Calculated properties

Formula; Symmetry; System; Theory; Remark; Result
C8H16CuN8Pt; P-1; -; r2SCAN+rVV10; -; "elastic tensor component C24 -1.5 GPa; elastic tensor component C25 -1.3 GPa; elastic tensor component C26 1.5 GPa; elastic tensor component C34 4.0 GPa; elastic tensor component C35 5.5 GPa; elastic tensor component C36 2.5 GPa"
Fr3Ce(PO4)2; P-3m1; -; r2SCAN+U; -; net magnetization 0.1 μ_B/atom
Y2Zr3Ir2; C2/m; 193Ir Mössbauer spectrum; DFT-r2SCAN; -; Ir isomer shift δ (vs. Ir metal) 2.74 mm/s
InAsO4 (indium arsenate); I4_1/a; -; r2SCAN shifted to the HSE06 gap; -; "refractive index for 589 nm light polarised normal to the c axis 2.01; refractive index at 589 nm for light polarized along c 1.97"
Cs3GdO3; C2/m; -; DFT-HSE06; -; theoretical minimum direct band gap 3.57 eV
HfNiP2; P4/nmm; -; DFT-r2SCAN; -; "5d orbital population per Hf atom (occupied states) 3.3; EF-referenced center of mass of the occupied Hf 5d partial DOS -3.86 eV; 3d orbital population per Ni atom (occupied states) 8.9; EF-referenced center of mass of the occupied Ni 3d partial DOS -2.33 eV; 3p orbital population per P atom (occupied states) 3.6; EF-referenced center of mass of the occupied P 3p partial DOS -4.88 eV"
K2MnBr4Cl2; I4/mmm; -; r2SCAN+U+rVV10; -; ΔEf -1.4 eV per atom
Ce2NBr; P6_3/mmc; -; DFT-r2SCAN; -; ΔEf -1.6 eV per atom
Pb(O2)Br2; C2/m; -; r2SCAN+rVV10; -; ΔEf -0.6 eV per atom
InGaSe3; Cc; -; r2SCAN+rVV10; -; cell volume per atom 27 Å^3/atom
Hf3Nb2Ga3; P6_3/mcm; -; DFT-r2SCAN; -; "C_abs/V of a small sphere in water (400–700 nm) 14 μm²/μm³; C_abs/V of a small sphere in water (700–1350 nm) 4.1 μm²/μm³"
V6MoIr; Amm2; -; DFT-r2SCAN; -; "elastic tensor component C11 335 GPa; elastic tensor component C12 152 GPa; elastic tensor component C13 217 GPa; elastic tensor component C22 383 GPa; elastic tensor component C23 158 GPa; elastic tensor component C33 343 GPa"
AgSeS2O8; C2/m; -; r2SCAN+rVV10; -; "elastic tensor component C11 41.0 GPa; elastic tensor component C12 13.1 GPa; elastic tensor component C13 14.2 GPa; elastic tensor component C22 154 GPa; elastic tensor component C23 35.0 GPa; elastic tensor component C33 45.1 GPa"
AcPO4; P2_1/c; -; DFT-r2SCAN; -; "dNN(P–O) 1.53 Å; dNN(Ac–O) 2.56 Å"
V2OF8; P2/c; -; r2SCAN + SOC; -; "valence-band spin-splitting energy 0.00 meV; k-linear spin-splitting coefficient of the valence band 0.00 eV Å; conduction-band spin splitting 0.00 meV; SOC-induced spin-splitting parameter α (conduction band) 0.00 eV Å"
FePd2Pt2; I4/mmm; -; DFT-r2SCAN; -; largest sphere-integrated spin magnetic moment 3.36 Bohr magnetons
PdGa2Br6Cl2; C2/m; -; r2SCAN+rVV10; -; "dNN(Ga–Cl) 2.13 Å; dNN(Ga–Br) 2.29 Å; dNN(Pd–Br) 2.46 Å"
Y7FeI12; R-3; -; r2SCAN+rVV10; -; "4d orbital population per Y atom (occupied states) 2.0; 3d orbital population per Fe atom (occupied states) 6.9; band center ε_3d − E_VBM of occupied Fe states -1.39 eV; 5p orbital population per I atom (occupied states) 5.3; band center ε_5p − E_VBM of occupied I states -4.38 eV"
Ba4YRe2O12; R-3m; -; DFT-r2SCAN; -; "worst-axis resistivity scaling figure of merit ρ0 × λ 114 ×10⁻¹⁶ Ω m²; spin polarization P of the electric current 99 %"
Nb2IrSe6; C2/m; -; r2SCAN+rVV10; -; ΔEf -0.8 eV per atom
AcHAt2; R3m; -; r2SCAN+rVV10; -; "electron density-of-states effective mass 0.91 mₑ; CB effective density of states at 300 K 2.2e+19 per cm³; energy distance from the lowest conduction band to the next 0.53 eV; mh 1.6 mₑ; mdh* 3.8 mₑ; effective density of states at the valence band edge at 300 K 1.9e+20 per cm³"
IrPdSb6; C2/m; -; r2SCAN+rVV10; -; "5d orbital population per Ir atom (occupied states) 8.1; EF-referenced center of mass of the occupied Ir 5d partial DOS -3.66 eV; 4d orbital population per Pd atom (occupied states) 9.2; EF-referenced center of mass of the occupied Pd 4d partial DOS -4.42 eV; 5s orbital population per Sb atom (occupied states) 1.7; EF-referenced center of mass of the occupied Sb 5s partial DOS -9.96 eV"
Ho2Ni2In; Cmmm; -; DFT-r2SCAN; -; "shear modulus 40.5 GPa; Young's modulus (Y) 105 GPa; Poisson's ratio σ 0.30; ρ_calc 9.43 g/cm³; B 87.1 GPa; universal elastic anisotropy index 0.85"
Zr6CuZn; Pm-3; -; DFT-r2SCAN; metallic, and in good metals electrons carry most of the heat; "Pugh ratio (K/G) 2.28; longitudinal sound velocity vL 4.85 km s⁻¹; shear wave velocity 2.55 km s⁻¹; average acoustic velocity 2.85 km s⁻¹; Debye temperature TD 311 K; minimum lattice thermal conductivity 0.74 W/(m·K)"
YTi3; P6_3/mmc; -; DFT-r2SCAN; -; "Y 4d partial density of states at the Fermi level per eV per Y atom 0.46; Ti 3d partial density of states at the Fermi level per eV per Ti atom 0.92"
C6H6Au2N4Sn; C2/c; -; r2SCAN+rVV10; -; "2p orbital population per C atom (occupied states) 2.9; band center ε_2p − E_VBM of occupied C states -4.17 eV; 2p orbital population per N atom (occupied states) 3.6; band center ε_2p − E_VBM of occupied N states -4.10 eV; 1s orbital population per H atom (occupied states) 0.6; band center ε_1s − E_VBM of occupied H states -4.50 eV"
NaTl4Cl5; C2/m; -; r2SCAN+rVV10 shifted to the HSE06 gap; -; "direct optical absorption onset E_onset at 1 μm⁻¹ 3.47 eV; theoretical onset energy in excess of the band gap Eg 0.18 eV; direct optical absorption onset E_onset at 10 μm⁻¹ 4.03 eV; direct absorption coefficient at 589 nm 0.00 per μm; ideal solar cell efficiency η (thickness L = 0.5 μm, direct absorption) 1.3 %"
K2U3O8(IO3)4; P-1; -; DFT-HSE06; -; theoretical VBM–CBM gap 4.0 eV
Pt2Sb; C2/m; -; DFT-r2SCAN; -; "⟨q_Bader⟩(Pt) -0.45 e; ⟨q_Bader⟩(Sb) 0.90 e"
CeRh2; Fd-3m; -; DFT-r2SCAN; -; "plasma frequency ωp 2.78 eV; rms electron group velocity at EF 2.00 ×10⁵ m/s; electrical resistivity times electron MFP 16.3 ×10⁻¹⁶ Ω m²; spin polarization P of the electric current -27 %"
ZnSeO3 (zinc selenite); Pbca; -; DFT-r2SCAN; -; "EFG Vzz (Zn) -3.60 ×10²¹ V/m²; Zn quadrupolar asymmetry parameter ηQ 0.68; magnitude of the Zn quadrupole coupling constant 10.6 MHz; highest-frequency Zn NQR line 2.96 MHz; EFG Vzz (Se) -36.2 ×10²¹ V/m²; Se quadrupolar asymmetry parameter ηQ 0.12"
TiCuAuGa; F-43m; -; DFT-r2SCAN; -; "4s orbital population per Ga atom (occupied states) 1.4; EF-referenced center of mass of the occupied Ga 4s partial DOS -7.04 eV; 4p orbital population per Ga atom (occupied states) 2.7; EF-referenced center of mass of the occupied Ga 4p partial DOS -3.70 eV"